Au5Al (space group P4/mmm) was studied in HSE06 hybrid DFT (remark: doubtful: it relaxed to a cell whose proportions differ from the given one's by over 8%), where its density of states within about 0.2 eV of the Fermi level equals 0.236 states/eV per atom.

ordered Cd0.75Hg0.25S0.25Te0.75 (space group P3m1) (ε_[11-20] = -1.5%, uniaxial) was studied in Stillinger-Weber (force field), where its lowest optical phonon at the zone centre (negative if imaginary) equals 33.60 cm⁻¹.

ZrNbMoCu (space group F-43m) was studied in MACE-MPA-0 (machine-learned potential), where its shear modulus (Hill average) equals 43.31 GPa, its Young's modulus (Hill average) equals 118.8 GPa, its elastic constant C11 equals 199.4 GPa, its elastic constant C12 equals 131.9 GPa, its elastic constant C44 equals 51.16 GPa and its Poisson's ratio (Hill average) equals 0.372.

Y2Rh4Ga3BC2 (space group Amm2) was studied in GGA-PBEsol (remark: doubtful: the cell and its end members may not have kept one structure), where its energy of mixing from YRh2B2C and YRh2Ga2C in the I4/mmm structure equals 55.15 meV/atom.

Within GAM, MoGeSi (space group Fdd2) is found to have an energy of formation of -0.66 eV/atom.

Within r2SCAN+D3(BJ), Hf2TaSe3Te3 (space group P3m1) (under biaxial strain of -3% in the (0001) plane) is found to have a lattice constant a of 3.642 Å, a lattice constant c of 19.88 Å, a density of 8.419 g/cm³, a mean distance to the nearest neighbour of 2.713 Å, a shortest distance from Se to its first shell of neighbours of 2.603 Å and a longest distance from Se to its first shell of neighbours of 2.647 Å.

Within r2SCAN meta-GGA, ordered InAs0.2Sb0.8 (space group I-4m2) is found to have a lattice constant a of 4.578 Å, a lattice constant c of 32.28 Å, a density of 5.578 g/cm³ and a mean distance to the nearest neighbour of 2.789 Å.

Within BEEF-vdW, L21 TaCo2Al is found to have an energy of formation of -0.47 eV/atom.